DFT results

Q: What does HSE06 hybrid DFT give for H_Se in rhombohedral bismuth selenide in No. 166 (on the 6c site with 3 Bi neighbours at a mean 2.85 Å)?
A: The H–Bi nearest-neighbour bond length for charge +1 is 1.90 angstrom and the displacement of H from the lattice site in charge state +1 is 0.95 angstrom.